Calculated properties

SrCa₅Te₆ [C2/m], Bi_Te center (site 1 of 2), 1 in 18 | DFT (PBEsol) | energy of substitution: 2.61 eV
CsZn₄P₃ [P4/mmm], Se_P center (8-fold site), 1 in 12 | r2SCAN meta-GGA (remark: doubtful) | energy of substitution: 0.00 eV
La₃Ru₂Sn₇ [P2/m], Ga_Sn center (site 2 of 4), 1 in 14 | r2SCAN+SOC (remark: doubtful: it includes the strain energy of another functional's geometry) | energy of substitution: 0.16 eV
KBa₂TlI₆ [R3], Na_Ba center (site 1 of 2), 1 in 8 | r2SCAN meta-GGA | energy of substitution: 3.94 eV
SnSi7C2Ge6 [Cm], B substituting for C (4-fold site), 1 in 6 | HSE06 hybrid DFT (remark: doubtful: the cell isn't fully relaxed) | energy of substitution: -0.57 eV
Sn₂Te₃ [R-3m], Se_Te center (3-fold site), 1 in 21 | HSE06 hybrid DFT (remark: doubtful: it includes the strain energy of another functional's geometry) | energy of substitution: -0.19 eV
Sc₃Pt₂Au [P4/mmm], Pd_Pt center, 1 in 8 | OFR2 (remark: doubtful: it includes the strain energy of another functional's geometry) | energy of substitution: 0.65 eV
Zn3SSeTe [Pm], Bi substituting for Te (site 1 of 2), 1 in 4 | HSE06 hybrid DFT (remark: doubtful: it includes the strain energy of another functional's geometry) | energy of substitution: 2.31 eV
InSb, Pt_In center, 1 in 16 | r2SCAN meta-GGA (remark: doubtful) | energy of substitution: 0.88 eV
UIr₃B₂ [P6/mmm], Fe_Ir center, 1 in 18 | r2SCAN meta-GGA (remark: doubtful: it includes the strain energy of another functional's geometry) | energy of substitution: 0.84 eV
NbMo₃S₃Se₅ [Cm], Te_Se center (site 3 of 5), 1 in 10 | r2SCAN+D3(BJ) | energy of substitution: 0.74 eV
CdZn₂S₂Te [Imm2], Br_Te center, 1 in 5 | DFT-LDA (remark: doubtful: it includes the strain energy of another functional's geometry) | energy of substitution: -0.38 eV